{"compound": "orthorhombic ZrCs2O3", "space_group": "No. 63", "system": "(100) surface", "method": "r²SCAN+rVV10", "surface energy per unit area [J/m^2]": 0.46}
{"compound": "InGeF6", "space_group": "R-3", "system": "(2-1-13) surface", "method": "r²SCAN+rVV10", "remark": "perhaps lowered by a distortion", "surface energy per unit area [J/m^2]": 0.05}
{"compound": "tetragonal ordered Hf0.75Ti0.25O2", "space_group": "No. 121", "system": "(105) surface", "method": "r2SCAN meta-GGA", "surface energy per unit area [J/m^2]": 1.50}
{"compound": "orthorhombic SnPd5Mn2", "space_group": "No. 55", "system": "(201) surface", "method": "r2SCAN meta-GGA", "surface energy per unit area [J/m^2]": 1.35}
{"compound": "orthorhombic Bi2Ba3O", "space_group": "No. 63", "system": "(111) surface", "method": "r²SCAN+rVV10", "surface energy per unit area [J/m^2]": 0.51}
{"compound": "Cs2(NO3)I", "space_group": "Pnma", "system": "(001) surface", "method": "r2SCAN meta-GGA", "surface energy per unit area [J/m^2]": 0.13}
{"compound": "orthorhombic Pt6TaHf2", "space_group": "No. 63", "system": "(110) surface", "method": "r2SCAN meta-GGA", "surface energy per unit area [J/m^2]": 1.82}
{"compound": "tetragonal Mg2LaLi", "space_group": "No. 131", "system": "(112) surface", "method": "r2SCAN meta-GGA", "surface energy per unit area [J/m^2]": 0.82}
{"compound": "Ta3Ru", "space_group": "P4/mmm", "system": "(101) surface", "method": "r2SCAN meta-GGA", "surface energy per unit area [J/m^2]": 3.05}
{"compound": "cubic Co4Cu3NaO12", "space_group": "No. 204", "system": "(211) surface", "method": "r2SCAN meta-GGA", "surface energy per unit area [J/m^2]": 1.24}
{"compound": "tetragonal Ru2ZrHfTe2", "space_group": "No. 115", "system": "(101) surface", "method": "r2SCAN meta-GGA", "remark": "may be polar", "surface energy per unit area [J/m^2]": 1.59}
{"compound": "tetragonal NiSmB3C", "space_group": "No. 121", "system": "(211) surface, no spin", "method": "r2SCAN meta-GGA", "surface energy per unit area [J/m^2]": 1.92}
{"compound": "Cu3Sn2Si3P6", "space_group": "I-43m", "system": "(110) surface", "method": "r2SCAN meta-GGA", "surface energy per unit area [J/m^2]": 0.78}
{"compound": "monoclinic GaSiPN4", "space_group": "No. 9", "system": "(100) surface", "method": "r2SCAN meta-GGA", "surface energy per unit area [J/m^2]": 2.06}
{"compound": "β-Mg3Sb2", "system": "(111) surface", "method": "r2SCAN meta-GGA", "surface energy per unit area [J/m^2]": 0.43}
{"compound": "rhombohedral B6TeO12", "space_group": "No. 148", "system": "(12-32) surface", "method": "r2SCAN meta-GGA", "surface energy per unit area [J/m^2]": 0.90}
{"compound": "tetragonal Ni4ZrScB4C2", "space_group": "No. 99", "system": "(001) surface, no spin", "method": "r2SCAN meta-GGA", "surface energy per unit area [J/m^2]": 2.02}
{"compound": "orthorhombic SnMgAsP", "space_group": "No. 24", "system": "(100) surface", "method": "r²SCAN+rVV10", "surface energy per unit area [J/m^2]": 0.90}
{"compound": "TiMo2C2", "space_group": "P-3m1", "system": "(0001) surface", "method": "DFT (PBEsol)", "surface energy per unit area [J/m^2]": 2.96}
{"compound": "Be5CO5", "space_group": "Cm", "system": "(100) surface", "method": "r2SCAN meta-GGA", "remark": "may be polar", "surface energy per unit area [J/m^2]": 1.00}
{"compound": "triclinic CsGe2Br5", "space_group": "No. 1", "system": "(011) surface", "method": "r²SCAN+rVV10", "surface energy per unit area [J/m^2]": 0.20}
{"compound": "hexagonal Al2SrAs2", "space_group": "No. 194", "system": "(10-11) surface", "method": "r2SCAN meta-GGA", "surface energy per unit area [J/m^2]": 0.84}
{"compound": "AgGa3", "space_group": "Pm-3m", "system": "(221) surface", "method": "r2SCAN meta-GGA", "surface energy per unit area [J/m^2]": 0.36}
{"compound": "cubic GaCu3", "space_group": "No. 221", "system": "(111) surface", "method": "r2SCAN meta-GGA", "surface energy per unit area [J/m^2]": 1.24}
{"compound": "cubic InPd", "space_group": "No. 221", "system": "(211) surface", "method": "r2SCAN meta-GGA", "surface energy per unit area [J/m^2]": 0.99}
{"compound": "rhombohedral AgBaP3", "space_group": "No. 166", "system": "(11-23) surface", "method": "DFT-LDA", "remark": "perhaps lowered by a distortion", "surface energy per unit area [J/m^2]": 0.40}
{"compound": "tetragonal CuPN2", "space_group": "No. 122", "system": "(101) surface", "method": "r2SCAN meta-GGA", "remark": "may be polar", "surface energy per unit area [J/m^2]": 1.77}
{"compound": "Cd2Ge2AsP3", "space_group": "C2", "system": "(40-1) surface", "method": "r2SCAN meta-GGA", "surface energy per unit area [J/m^2]": 0.73}
{"compound": "cubic NbTaCu6Te8", "space_group": "No. 216", "system": "(111) surface", "method": "r2SCAN meta-GGA", "remark": "may be polar", "surface energy per unit area [J/m^2]": 0.57}
{"compound": "orthorhombic CdHgMg2S4", "space_group": "No. 31", "system": "(120) surface", "method": "r2SCAN meta-GGA", "surface energy per unit area [J/m^2]": 0.44}
{"compound": "InTaN2", "space_group": "I-42d", "system": "(213) surface", "method": "r²SCAN+rVV10", "remark": "perhaps lowered by a distortion", "surface energy per unit area [J/m^2]": 0.93}
{"compound": "orthorhombic Bi3SiS6", "space_group": "No. 36", "system": "(110) surface", "method": "r²SCAN+rVV10", "surface energy per unit area [J/m^2]": 0.15}